Q: What does PBE0-D3(BJ)//ωB97X-D3(BJ) give for the gas-phase ligand exchange Ru(acac)2(CO)2 + AlCl3 → Ru(acac)Cl(CO)2 + Al(acac)Cl2 (acac: acetylacetonate) (remark: not checked against measurements)?
A: The enthalpy change at 298 K from the separated reactants to the singlet activated complex of step 2 of 2 is -126.2 kJ mol⁻¹.